First-principles data

Calculations on a C atom (bonded to H, 2 C and Co; one of 5 alike) of intact adsorbed CoCp(CO)2 on dried amorphous SiO2, with strained, exposed Si and 1.4 free OH per nm² (coverage 0.69 per nm²) with HSE06 ΔSCF on r2SCAN+rVV10 geometries (remark: its lab check passed, but had no case like this; one small patch, and a learned potential made the glass; the surface is metastable, as it has a lower form; at best metastable, as a reacted form is lower) yield a core-level C 1s binding energy (from the vacuum level of the adsorbate-free surface, calibrated to one measured line) of 291.73 eV.